Computed values

formula; symmetry; system; expt.; method; remark; result
ordered CdIn1.5Ga0.5O4; #166; -; -; PBEsol; doubtful; "mean electronic relative permittivity 5.023; mean lattice thermal conductivity at 300 K 12.10 W/(m K); lattice thermal conductivity across the c axis at 300 K 12.31 W/(m K); lattice thermal conductivity along the c axis at 300 K 11.66 W/(m K); mean lattice thermal conductivity at 300 K with a single isotope of each element 12.19 W/(m K); long-wavelength refractive index (mean over directions) 2.241"
Mg3 Pb1 Se4; #121; -; -; PET-OMAD-S (machine-learned potential); -; bulk modulus 40 GPa
Ag1 Ba1 Mg2 Zn1; #107; -; -; AM05; -; density of states within about 0.2 eV of the Fermi level 0.705 states/eV per atom
Au4 Mg2 Ni1; #139; -; -; HSE06; -; formation energy -0.3 eV/atom
Hf3 Te2; #139; -; -; PET-OMAD-S (machine-learned potential); doubtful: it includes the strain energy of another functional's geometry; formation energy -0.6 eV/atom
Bi2 In3 P1; #156; -; -; PBEsol; -; volume 33 Å³/atom
ordered PbSnSeTe0.5S0.5; #8; -1.6% [010] uniaxial strain; -; r2SCAN0; doubtful: the cells may differ in a second way, such as a distortion that only some of them made, so their differences needn't come from the stated change; "computed smallest direct gap 1.418 eV; energy relative to the unstrained cell 0.973 meV/atom; uniaxial stress, positive in tension -0.670 GPa"
CuInW2O8; C2/c; -; -; SCAN0; -; computed band gap 2.9 eV
Ag1 S1 Se1 Y1; #166; -; -; r2SCAN; -; lowest optical phonon at the zone centre (negative if imaginary) 50.69 cm⁻¹
chalcopyrite AgInSe2; #122; (110) biaxial strain, ε∥ = +1.5%, ε⊥ = 0; unstrained AgInSe2 (I-42d): band gap 1.18 eV; r2SCANh; -; computed band gap 1.0 eV
Al1 Nb1 O4; #216; -; -; r2SCAN; -; formation energy -3.0 eV/atom
In2B2AsSb3; P-4m2; -; -; HSE06; -; lowest optical phonon at the zone centre (negative if imaginary) 33.51 cm⁻¹
V4CrMn; P4/mmm; -; -; r2SCAN; without LO-TO splitting; highest zone-center phonon 344 cm-1
MgZn2WN4; I-42m; -; -; GLLB-SC; -; computed smallest direct gap 3.635 eV
Ag2 Ba1 Sn3; #191; -; -; HSEsol; -; volume 26 Å³/atom
Sc2 Se3; #62; (001) biaxial strain, ε∥ = +4.5%, ε⊥ = 0; unstrained Sc2 Se3 (Fddd): band gap 2.13 eV; HSE06; -; "computed smallest direct gap 1.238 eV; energy relative to the unstrained cell 43.66 meV/atom; mean in-plane stress, positive in tension 6.310 GPa"